Calculated properties

According to r²SCAN, a Ga atom (neighbours O at 1.84, 1.85, 1.89 and 1.89 Å; nearest metal Zn at 2.76 Å; 3.62 Å from the defect) at interstitial H (charge 0; as H on metal; nearest metals Zn at 1.8 Å, Zn at 1.9 Å, Zn at 3.0 Å, Ga at 3.2 Å and Zn at 3.3 Å) in Ga-Zn-O in the amorphous phase (Ga:Zn at. ratio 1:1) (remark: a learned potential made the glass; the structure isn't a minimum in HSE06; this form is never the stable one in HSE06) has a s-like net spin within the atom's PAW radius of -0.001 electrons, an on-site p spin magnetisation within the PAW radius of -0.002 electrons and a d spin density integrated over the atom's PAW sphere of 0.002 electrons.
At the CCSD(T)//ωB97X-D3(BJ) level, the gas-phase dissociation SnMe2(OH) → SnMe2 + OH (remark: not checked against measurements) shows a dissociation energy at 0 K of 2.83 eV.
At the r²SCAN level, the Σ83 (992)[1-10] symmetric tilt grain boundary in bcc Mo (remark: not checked against measurements) shows an interfacial work of separation of 4.53 J/m2.
According to r²SCAN, C at the coincidence interface of Mo(110) with bcc Ta(110) (one solute atom per 0.63 nm², matched at 9:8 surface cells, rotated by 19.5°, Ta strained by 1.1% and 1.1%) (remark: this method missed its lab check; an idealized interface, with no sites tried inside the Ta; an atom of the conductor has entered the other material) has a Rice-Wang change in work of separation per solute atom, solute on the Mo fracture surface (negative if embrittling) of -0.36 eV and a change in ideal work of separation per area, solute remaining on the Mo surface of -0.09 J/m2.